Simulation summary

hexagonal Ti3GaC2 (titanium gallium carbide) [No. 194]; DFT (r2SCAN); density 5.26 g/cm³; cohesive energy 6.28 eV/atom; states at Fermi level 0.28 per eV per atom
orthorhombic BaZnS2 (barium zinc sulfide) [No. 62]; DFT (r2SCAN); density 4.46 g/cm³; energy above competing phases 30 meV/atom; cohesive energy 4.04 eV/atom
Tl2PbBe2F8 [R-3m]; r2SCAN+rVV10; density 6.97 g/cm³; energy above competing phases -3 meV/atom; cohesive energy 4.58 eV/atom
tetragonal Mg-Ta-Pt compound MgTaPt6 [No. 123]; DFT (r2SCAN); density 18.57 g/cm³; energy above competing phases -34 meV/atom; cohesive energy 6.24 eV/atom; states at Fermi level 0.48 per eV per atom
CaFeC [P4/nmm]; r2SCAN+rVV10; density 3.73 g/cm³; energy above competing phases 167 meV/atom; cohesive energy 4.95 eV/atom; states at Fermi level 0.36 per eV per atom
AuInO2 [P63/mmc]; DFT (r2SCAN); density 9.68 g/cm³; cohesive energy 4.05 eV/atom
cubic Ti-W-Re compound TiW2Re [No. 216]; DFT (r2SCAN); density 16.22 g/cm³; energy above competing phases 35 meV/atom; cohesive energy 7.24 eV/atom; states at Fermi level 0.43 per eV per atom
cubic Nb-Zn compound NbZn [No. 227]; DFT (r2SCAN); density 8.33 g/cm³; energy above competing phases 122 meV/atom; cohesive energy 4.02 eV/atom; states at Fermi level 0.40 per eV per atom